DFT results

Q: What does AM05 give for MoPt10W (space group C2/m) (remark: doubtful: it includes the strain energy of another functional's geometry)?
A: The ΔHf is -0.21 eV atom⁻¹.

Task: estimate the PBEsol+SOC result for TiPd (space group P4/nmm).
Answer: ΔHf -0.53 eV atom⁻¹

Q: What does WC give for Mg6O7Zn (space group R-3m)?
A: The ΔHf is -2.77 eV atom⁻¹.

Task: estimate the PET-OMAD-S+D3(BJ) (machine-learned potential) result for CdCsI6Y (space group P312) (remark: doubtful: it relaxed to a cell whose proportions differ from the given one's by over 8%).
Answer: ΔHf -1.45 eV atom⁻¹

Task: estimate the r2SCAN+D3(BJ)-ATM+SOC result for NbSiTa2 (space group Ama2).
Answer: ΔHf -0.35 eV atom⁻¹

Task: estimate the HSE06 hybrid DFT result for TaTi2SiC4 (space group P3m1).
Answer: ΔHf -0.18 eV atom⁻¹

Q: What does r2SCAN meta-GGA give for MnPb4 (space group Im-3m)?
A: The ΔHf is 0.11 eV atom⁻¹.

Q: What does r2SCAN meta-GGA give for AgGa2NaS2Te2 (space group C2)?
A: The ΔHf is -0.69 eV atom⁻¹.

Q: What does HSE06 hybrid DFT give for Ag2MgS4Si (space group I-4)?
A: The ΔHf is -0.78 eV atom⁻¹.

Task: estimate the r2SCAN meta-GGA result for CrS4Sc2 (space group C2/m).
Answer: ΔHf -1.81 eV atom⁻¹

Task: estimate the DFT-LDA result for CdMgS3Sn (space group P3m1).
Answer: ΔHf -0.88 eV atom⁻¹

Task: estimate the vdW-DF result for Ga2LaPt2Sr (space group P-3m1) (remark: doubtful: it includes the strain energy of another functional's geometry).
Answer: ΔHf -0.97 eV atom⁻¹

Task: estimate the DFT (PBEsol) result for Al2Ba4Mg3Zn (space group Cm).
Answer: ΔHf -0.10 eV atom⁻¹

Task: estimate the BLYP result for C5Si2TaW2 (space group P3m1) (remark: doubtful: it includes the strain energy of another functional's geometry).
Answer: ΔHf 0.13 eV atom⁻¹

Q: What does DFT-LDA give for Cd3Se2Sn3Te4 (space group C2/m)?
A: The ΔHf is -0.29 eV atom⁻¹.

Task: estimate the PET-OMat-S (machine-learned potential) result for NaAuS (space group Cmcm).
Answer: ΔHf -0.69 eV atom⁻¹

Task: estimate the RPA@r2SCAN result for N3Nb2Ta (space group Cm).
Answer: ΔHf -1.24 eV atom⁻¹

Task: estimate the HSE06 hybrid DFT result for MgPd4Y (space group F-43m).
Answer: ΔHf -0.83 eV atom⁻¹

Task: estimate the r2SCAN+rVV10 result for NbS4W (space group Amm2) (remark: doubtful: it includes the strain energy of another functional's geometry).
Answer: ΔHf -1.07 eV atom⁻¹

Q: What does vdW-DF-C09 give for BaO3Sr3 (space group R3m)?
A: The ΔHf is -2.42 eV atom⁻¹.

Task: estimate the MACE-MPA-0+D3(BJ) (machine-learned potential) result for Ga4O12SbSc3 (space group P2).
Answer: ΔHf -2.57 eV atom⁻¹

Q: What does AM05 give for GeSi9Sn2 (space group P3m1)?
A: The ΔHf is 0.11 eV atom⁻¹.

Q: What does DFT (PBEsol) give for Mg2Mn2S3Te (space group Pm)?
A: The ΔHf is -0.78 eV atom⁻¹.

Q: What does r2SCAN meta-GGA give for Ca2PdAuP2 (space group P-6m2)?
A: The ΔHf is -1.08 eV atom⁻¹.

Q: What does PET-MAD-S 1.6 (machine-learned potential) give for arsenopyrite-type P2Rh (remark: doubtful: it relaxed to a cell whose proportions differ from the given one's by over 8%)?
A: The ΔHf is -0.47 eV atom⁻¹.

Task: estimate the PBEsol+SOC result for AsGa6Sb5 (space group P3m1) (remark: doubtful: it includes the strain energy of another functional's geometry).
Answer: ΔHf -0.13 eV atom⁻¹

Task: estimate the PET-MAD-S 1.6 (machine-learned potential) result for As4Ga3In2Sb (space group I-4m2).
Answer: ΔHf -0.35 eV atom⁻¹

Task: estimate the HSE06 hybrid DFT result for FeNi3 (space group I4/mmm).
Answer: ΔHf -0.20 eV atom⁻¹

Q: What does DFT-LDA give for CdIn2SiAs2P2 (space group Fmm2)?
A: The ΔHf is -0.17 eV atom⁻¹.

Task: estimate the DFT-LDA result for HfS6Sn3Te2 (space group P3m1).
Answer: ΔHf -0.63 eV atom⁻¹

Q: What does vdW-DF-C09 give for K4H2O2BrCl (space group Pm)?
A: The ΔHf is -1.79 eV atom⁻¹.

Task: estimate the TM result for RbS2Sc (space group P6_3/mmc).
Answer: ΔHf -1.86 eV atom⁻¹